Ga interstitial in a-La2Si2O7, for q = 0, averaged over cells with only the lowest-energy site of each counted; r²SCAN (remark: this method missed its lab check; a learned potential made the glass); first-neighbour distance of the Ga atom 1.99 angstrom
Si (Fd-3m, cubic), interstitial gallium atom at a pure-edge Lomer dislocation, Burgers vector 1/2⟨110⟩, line along ⟨110⟩, glide plane (001), core structure: 5/7 ring, one defect per 15.4 Å of line; r²SCAN (remark: the crystal between the cell's cores is strongly sheared); nearest-neighbour distance of Ga in the bulk, charge state +1 2.48 angstrom; Lowdin charge of Ga, bulk defect in charge state +1 -0.04 e